{"formula": "Ge2B2O5", "sg": "P1, No. 1", "xc": "r²SCAN", "energy above the hull (EAH) [meV atom⁻¹]": 100, "cohesive energy (E_coh) [eV per atom]": 5.74, "ρ_calc [g cm⁻³]": 3.73}
{"formula": "Sr2Ta5O9", "sg": "P4/mmm, No. 123", "xc": "r²SCAN", "mean Sr Bader volume [Å3]": 16.8, "mean Ta Bader volume [Å3]": 11.8, "mean O Bader volume [Å3]": 12.6}
{"formula": "Cu2HgO4", "sg": "I41/amd, No. 141", "xc": "r2SCAN+SOC", "SOC-induced valence-band spin splitting [meV]": 0.00, "valence-band spin-splitting constant [eV Å]": 0.00, "spin-splitting energy ΔE (CB) [meV]": 0.00, "spin-splitting parameter α of the conduction band [eV Å]": 0.00}
{"formula": "calcium iron arsenide", "sg": "I4/mmm, No. 139", "xc": "r²SCAN", "modulus of elasticity in shear [GPa]": 23.4, "E-modulus [GPa]": 62.4, "Poisson's ratio": 0.33, "ρ_calc [g cm⁻³]": 5.39, "bulk modulus under hydrostatic loading [GPa]": 60.5, "universal anisotropy": 2.2}
{"formula": "Bi3In3S8", "sg": "R-3m, No. 166", "xc": "r2SCAN+rVV10", "mean Bi Bader volume [Å3]": 22.2, "mean In Bader volume [Å3]": 21.1, "mean S Bader volume [Å3]": 30.0}
{"formula": "Sc4Ga3Ge", "sg": "Pmm2", "xc": "r²SCAN", "elastic stiffness C11 [GPa]": 149, "elastic stiffness C12 [GPa]": 68.8, "elastic stiffness C13 [GPa]": 40.1, "elastic stiffness C22 [GPa]": 137, "elastic stiffness C23 [GPa]": 44.9, "elastic stiffness C33 [GPa]": 192}
{"formula": "Tl3Sc2CrTe6", "sg": "C2/m", "xc": "r2SCAN+rVV10", "intraband plasma frequency [eV]": 1.06, "Fermi-surface rms average of v_F [×10⁵ m/s]": 3.30, "product of electrical resistivity ρ and carrier mean free path λ [×10⁻¹⁶ Ω m²]": 173, "minimum plasma frequency [eV]": 0.80, "highest plasma frequency ω_p in any direction [eV]": 1.35, "product of bulk resistivity and mean free path (ρ_0λ) along the optimal axis [×10⁻¹⁶ Ω m²]": 99.2}
{"formula": "cubic cadmium peroxide", "sg": "Pa-3, No. 205", "xc": "r²SCAN", "ΔH_f [eV per atom]": -0.67}
{"formula": "Ti2In2C", "sg": "R-3m, No. 166", "xc": "r²SCAN", "imaginary part of the dielectric constant due to interband transitions at 3 eV": 19, "imaginary part of the dielectric constant due to interband transitions at 5 eV": 8.3}
{"formula": "La6RhIr3", "sg": "P21/m, No. 11", "xc": "r²SCAN", "shortest La–Ir bond length [Å]": 2.80, "shortest La–Rh bond length [Å]": 2.87}
{"formula": "Pd8AlSb2", "sg": "Immm, No. 71", "xc": "r²SCAN", "imaginary part of the dielectric constant due to interband transitions at 3 eV": 9.1, "imaginary part of the dielectric constant due to interband transitions at 5 eV": 6.2}
{"formula": "K2Hf(PO4)2", "sg": "P-3, No. 147", "xc": "r²SCAN", "B_0 [GPa]": 44}